formula, symmetry, case, theory, remark, result
HfO2, Pca2_1, "Sc at the Hf position (ScHf), charge +1, spin 1, about C1 symmetry, nucleus: O with 1 Sc at 2.15 Å and 2 Hf at 2.23 to 2.25 Å, with the most spin, mean of 2 alike", PBEsol on HSE06 geometries, "a lower, rearranged state exists; the electron may be partly the host's own", a_iso(¹⁷O) -11.1 MHz; uniaxial hyperfine constant b of the oxygen-17 nucleus (A∥ = a + 2b) -39.7 MHz; ¹⁷O quadrupole coupling constant -8.00 MHz; spin-up minus spin-down electron count in the atom's Voronoi cell 0.554 electrons
bare (1-102)-oriented α-Al2O3 surface, -, "etch step (*Cl)2(*O)2AlCl → the surface without it + AlCl3(g) (AlCl3 leaving; once the site has reacted with 3 HCl), 1.22 nm² cell", r²SCAN+rVV10, other bonds change too, "calculated electronic gap of the thin product slab (surface states included, no gas-phase products present) 4.70 eV"
amorphous InGaZnO4 cooled from the melt at 3 K/ps, -, metal with a share of the trapped electrons at interstitial H (charge -1; with two electrons trapped on metals), r²SCAN ΔSCF, not checked against measurements; a learned potential made the glass; some sites may ionize in a larger cell; most sites include a lasting rearrangement of the glass; most sites are probably less stable than at charge +1, 1σ scatter in ΔE_B(Ga 2p) over 11 sites where the atom is Ga 0.28 eV; 1σ scatter in ΔE_B(Zn 2p) over 6 sites where the atom is Zn 0.14 eV
Ru2Al3, I4/mmm, "unsupported nanowire of diameter 0.63 nm with its axis along [100], made, 7 atoms per repeat, as Al4Ru3", DFT (r2SCAN), "not checked against measurements; magnetic here, unlike the bulk, perhaps spuriously", "energy per atom relative to the bulk crystal at 0 K (excess atoms referenced to Ru metal) 1.415 eV/atom; excess energy normalised by nominal surface area (T = 0 K, extra atoms referred to ruthenium metal) 2.62 J/m²"
Si, Fd-3m, "Nb on Si's site at the 90° Shockley partial, Burgers vector 1/6⟨112⟩, line along ⟨110⟩, glide plane (111), core structure: glide set, with the single-period reconstruction, one defect per 15.4 Å of line", DFT (r2SCAN), this method missed its lab check, binding energy to the dislocation in charge state 0 (positive = attractive) 1.92 eV; binding energy to the dislocation in charge state +1 (positive = attractive) 1.75 eV; binding energy to the dislocation in charge state -1 (positive = attractive) 1.85 eV
the reaction (CH3)2NNH2* → N(CH3)2* + NH2* on Mo(110) precovered with 10.7 NH per nm², -, 1.12 nm² cell, harmonic transition-state theory on r²SCAN+rVV10//rev-vdW-DF2, "the same calculation in rev-vdW-DF2 missed its lab check on clean surfaces' barriers; may be too fast, as any rise to the separated fragments isn't counted; further bonds break past the saddle", log10 of the forward rate constant in s⁻¹ at 200 °C 5.3; log10 of the forward rate constant in s⁻¹ at 300 °C 6.5; log10 of the forward rate constant in s⁻¹ at 400 °C 7.4
reaction Si2H6* → 2 SiH3* on Si-terminated MnP-type RhSi(011) (axes b < a < c) precovered with 4.4 PF3 per nm², -, 1.58 nm² cell, rev-vdW-DF2, not checked against measurements; an adsorbed state may be short-lived, "energy change of the surface reaction, each species adsorbed on its own -0.60 eV"
"Cl/NH-terminated β-Si3N4(0001) (6.0 Cl/nm², 6.0 NH/nm²)", -, "etch step (*N)2SiCl2 + HCl(g) → (*N)SiCl3 + *NH (HCl breaking the Si-N back bond; once the site has reacted with 1 HCl; the site also has a dative bond to *NH2), 1.50 nm² cell", r²SCAN+rVV10, other bonds change too; the saddle covers only a later part of the step, zero-point correction to the activation barrier (from the start of the path) 0.15 eV; zero-point vibrational energy (ZPVE) contribution to the transition state energy relative to isolated reactants 0.04 eV